Computed values

Formula; System; Theory; Remark; Result
gas-phase reaction cyclo[C(CH2CH3)(SiCl3)CHCHCHCH] → cyclo[C(CHCH3)CHCHCHCH] + SiHCl3; -; transition-state theory on ωB97M-V//PBE0-D3(BJ) with Lindemann falloff; this method missed its lab check on main-group rates; lg(k/s⁻¹) at 300 °C in 100 Pa of N₂ -15.6
Al(C₂H₅)₃Cl + ScCl₂ → Al(C₂H₅)₂Cl + Sc(C₂H₅)Cl₂ reaction with all species adsorbed on Al/Sc-terminated Al₃Sc(111); -; r2SCAN+rVV10//rev-vdW-DF2; "the same calculation in rev-vdW-DF2 missed its lab check; the saddle is only one stage's, and another may be higher; DFT didn't follow the whole path"; energy barrier measured from the isolated adsorbed reactants 0.25 eV
fcc Al bicrystal with substitutional Cd at its Σ5 (210)[001] symmetric tilt boundary; 0.18 nm² of boundary per Cd atom, tensile test along the boundary normal at T = 0 K, in-plane lattice constants held fixed, 32-site bicrystal, shortest in-plane dimension 4.0 Å, boundary separation 15 Å; DFT (PBEsol); not checked against measurements; gain in theoretical tensile strength over the clean boundary (negative if weakened) -20.5 %
rearranged OH-terminated amorphous SiO₂ with 0.7 OH/nm² replaced by F; reaction OH(surface) + HF(g) → F(surface) + H2O(g), 1.45 nm² slab cell; RPA@PBEsol//r2SCAN+rVV10; "not checked against measurements; one patch of a glass that a learned potential made"; ΔE_r averaged over coverage from 0 to this value -0.38 eV
amorphous sp²-bonded BN; one NH3 molecule, at one cell's lowest site, centred 2.03 Å from the nearest atom of the undisturbed glass, closest contact N to B 1.53 Å, at rest; r2SCAN+rVV10; "the glass is a bond-switching model; bonds of the glass change; for the intact gas, which may also react with the glass"; "Bader charge q_mol of the molecule -0.01 e; maximum bond length in the molecule 1.040 Å; maximum host-atom displacement 1.33 Å; glass deformation energy E_def 1.26 eV; residual strain energy after gas removal 0.38 eV"
clean Mo(110); reaction H2 → H* + H* (dissociative adsorption), in-plane supercell area 1.12 nm²; r2SCAN+rVV10; this method missed its lab check on barriers; "forward reaction barrier from the adsorbed state 0.04 eV; ΔE‡ measured from the infinitely separated reactants -0.45 eV; reverse barrier 1.18 eV"
the reaction IrCp(CO)* → Ir(Cp)* + CO* on Ir(211); -; optB88-vdW//rev-vdW-DF2; this method puts whole depositions too far uphill; surface reaction energy ΔE, each adsorbate in its own cell -0.46 eV
complex of one oxygen vacancy and 2 hydrogen atoms near the a-Al₂O₃/a-InGa₃Zn₂O₈ interface; d_int = 0.3 Å (in a-InGa₃Zn₂O₈, from interface #1); hybrid DFT (HSE06); "one site in one model; includes a wider rearrangement of the stack; a lower structure may be missing; not checked against measurements"; E_b (positive = bound) vs. 2 isolated interstitial H atoms 5.5 Å into a-InGa₃Zn₂O₈, E_F at the CBM of a-InGa₃Zn₂O₈ -0.93 eV